Simulation summary

gaseous InH2(OiPr), name: dihydrido(isopropoxo)indium / binary-encounter-Bethe (BEB) theory on G0W0 levels//ωB97X-D3(BJ) (remark: not checked against measurements) / total electron-impact ionization cross section at 10 eV 0.0438 Å² / total electron-impact ionization cross section at 12 eV 0.559 Å² / total electron-impact ionization cross section at 15 eV 2.21 Å² / total electron-impact ionization cross section at 20 eV 5.72 Å² / total electron-impact ionization cross section at 30 eV 10.7 Å² / total electron-impact ionization cross section at 50 eV 14.9 Å²